## H-Ge(111) surface with each top Ge atom singly terminated, etch step (*Ge)SiH2(OH) → *GeH + SiH(OH)(g) (SiH(OH) leaving), in-plane cell area of 1.25 nm²
HSE06-D3(BJ)//r²SCAN+rVV10 results
remark: its k-points omit Γ, so the gap may be too wide; the saddle covers only part of the step
calculated gap between the highest occupied and lowest unoccupied levels of the thin slab at the TS, including surface states: 1.83 eV

## H-covered Si0.5Ge0.5(100) surface (2×1, 1 H on each dimer atom), etch step (*Ge)2(*SiH)Ge• + ClF3(g) → (*Ge)2(*SiH)GeF + ClF2(g) (the dangling bond taking F from ClF3), in-plane cell area of 1.22 nm²
HSE06-D3(BJ)//r²SCAN+rVV10 results
remark: its k-points omit Γ, so the gap may be too wide; one random arrangement of the alloy
calculated E_gap (thin slab, incl. surface states, before reaction): 1.24 eV
highest occupied orbital energy of the initial slab on the absolute vacuum scale: -5.15 eV
vacuum-referenced lowest unoccupied eigenvalue of the slab prior to the step: -3.92 eV

## α-cristobalite SiO2(101) at a hydroxyl coverage of 4.9 nm⁻² (one OH per silanol Si), reaction Ga-O-H* + Ti(OMe)4 → Ga-O-Ti(OMe)3* + MeOH (next cycle's ligand exchange; following O-H* + GaMe3 → O-GaMe2* + CH4 and then O-GaMe2* + H2O → O-GaMe(OH)* + CH4 and then O-GaMe(OH)* + H2O → O-Ga(OH)2* + CH4; the grafted Ga is bonded to one O and one OH of the surface), simulation cell of area 1.63 nm²
HSE06-D3(BJ)//r²SCAN+rVV10 results
remark: the reference surface relaxed to a lower form; the starting fragment isn't quite the equation's
calculated energy gap of the unreacted thin slab including surface states: 7.12 eV
top of the slab's occupied states referenced to vacuum before the step: -8.66 eV
lowest unoccupied eigenvalue of the slab prior to the step (E_vac = 0): -1.54 eV
calculated gap between the highest occupied and lowest unoccupied levels of the thin slab at the transition state (surface states included): 5.68 eV
calculated electronic gap of the thin slab model with its surface states following the reaction and release of any volatile product: 5.51 eV
slab HOMO energy vs. vacuum after reaction (any gas-phase product removed): -7.29 eV

## β-Si3N4(0001) terminated with 6.0 OH and 6.0 NH groups per nm², reaction O-H* + WF6 → O-WF5* + HF (first ligand exchange), simulation cell of area 1.50 nm²
HSE06-D3(BJ)//r²SCAN+rVV10 results
remark: one edge is a state of the slab's back
calculated energy gap of the unreacted thin slab including surface states: 5.02 eV
top of the slab's occupied states referenced to vacuum before the step: -7.26 eV
lowest unoccupied eigenvalue of the slab prior to the step (E_vac = 0): -2.24 eV
calculated gap between the highest occupied and lowest unoccupied levels of the thin slab at the transition state (surface states included): 1.97 eV
calculated electronic gap of the thin slab model with its surface states following the reaction and release of any volatile product: 2.39 eV
slab HOMO energy vs. vacuum after reaction (any gas-phase product removed): -7.41 eV

## clean rutile GeO2(110) surface, etch step CH3F(g) → CH3 (on 1 O) + F (on 1 Ge) (CH3F breaking its C-F bond), in-plane cell area of 1.07 nm²
HSE06-D3(BJ)//r²SCAN+rVV10 results
remark: sensitive to the slab's thickness
calculated E_gap (thin slab, incl. surface states, before reaction): 3.49 eV
highest occupied orbital energy of the initial slab on the absolute vacuum scale: -9.17 eV
vacuum-referenced lowest unoccupied eigenvalue of the slab prior to the step: -5.68 eV
calculated gap between the highest occupied and lowest unoccupied levels of the thin slab at the TS, including surface states: 3.21 eV
calculated E_g of the thin slab with adsorbed products, surface states included: 3.55 eV

## clean (010)-oriented β-Ga2O3 surface, etch step Cl2(g) → Cl (on 1 O) + Cl (on 2 Ga), with the surface's O-Ga formed (Cl2 breaking its Cl-Cl bond), in-plane cell area of 1.37 nm²
HSE06-D3(BJ)//r²SCAN+rVV10 results
remark: the surface is metastable, as it has a lower form
calculated E_gap (thin slab, incl. surface states, before reaction): 3.05 eV
highest occupied orbital energy of the initial slab on the absolute vacuum scale: -7.21 eV
vacuum-referenced lowest unoccupied eigenvalue of the slab prior to the step: -4.16 eV
calculated gap between the highest occupied and lowest unoccupied levels of the thin slab at the TS, including surface states: 3.03 eV
calculated E_g of the thin slab with adsorbed products, surface states included: 3.03 eV

## bare monoclinic HfO2(-111), reaction GaMe3 → GaMe2* + Me* (dissociative adsorption), simulation cell of area 1.31 nm²
HSE06-D3(BJ)//r²SCAN+rVV10 results
calculated energy gap of the unreacted thin slab including surface states: 5.62 eV
top of the slab's occupied states referenced to vacuum before the step: -7.56 eV
lowest unoccupied eigenvalue of the slab prior to the step (E_vac = 0): -1.94 eV
calculated thin-slab E_g including surface states in the adsorbed-product state: 4.21 eV

## Si(100)-(2×1):F with one F per dimer atom, etch step (*Si)2(*SiF)SiF → the surface without it + SiF2(g) (SiF2 leaving, with its neighbour's F; doped with As; As in place of a subsurface Si, two bonds from the site), in-plane cell area of 1.18 nm²
HSE06-D3(BJ)//r²SCAN+rVV10 results
remark: a state is metallic, and so sensitive to the k-mesh; its electronic state is in doubt; its k-points omit Γ, so the gap may be too wide
calculated E_gap (thin slab, incl. surface states, before reaction): 0.00 eV

## bare (110) surface of In0.5Ga0.5As, etch step *AsH2 + *AsH → *As + AsH3(g) (AsH3 forming from AsH2 and a neighbouring AsH; once the site has reacted with 3 HBr), in-plane cell area of 1.46 nm²
HSE06-D3(BJ)//r²SCAN+rVV10 results
remark: its k-points omit Γ, so the gap may be too wide; the alloy is an ordered stand-in; the product's form varies between like surfaces
calculated E_LUMO − E_HOMO of the reacted thin slab (surface states counted, any gas product removed): 1.99 eV
slab HOMO energy vs. vacuum after reaction, with any gas-phase product removed: -6.42 eV
lowest unoccupied eigenvalue of the reacted slab, referenced to the vacuum level, with no gas-phase products present: -4.43 eV

## hydroxylated wurtzite ZnO(0001) with 5.6 bridging OH per nm², etch step *Zn + *OH + HF(g) + H2O(g) → *Zn-F + H2O(g) + H2O(g) (HF turning OH into H2O, with H2O as the proton's relay), in-plane cell area of 1.08 nm²
HSE06-D3(BJ)//r²SCAN+rVV10 results
remark: other bonds change too; the polar slab has an unscreened field; the saddle covers only a later part of the step
calculated gap between the highest occupied and lowest unoccupied levels of the thin slab at the TS, including surface states: 2.90 eV

## AlN(0001) partially F-terminated (0.75 F per top Al), etch step *AlF2 + *N + HF(g) + H2O(g) → *AlF2-F + *N-H + H2O(g) (HF splitting its H-F bond over AlF2 and N, with H2O as the proton's relay), in-plane cell area of 1.00 nm²
r²SCAN+rVV10 results
remark: one edge is a state of the slab's back; the polar slab has an unscreened field
calculated E_gap (thin slab, incl. surface states, before reaction): 3.47 eV

## bare (110) surface of GaSb, etch step Br2(g) → 2 Br (each on 1 Ga) (Br2 breaking its Br-Br bond), in-plane cell area of 1.58 nm²
HSE06-D3(BJ)//r²SCAN+rVV10 results
remark: its k-points omit Γ, so the gap may be too wide
calculated E_gap (thin slab, incl. surface states, before reaction): 1.67 eV
highest occupied orbital energy of the initial slab on the absolute vacuum scale: -5.24 eV
vacuum-referenced lowest unoccupied eigenvalue of the slab prior to the step: -3.57 eV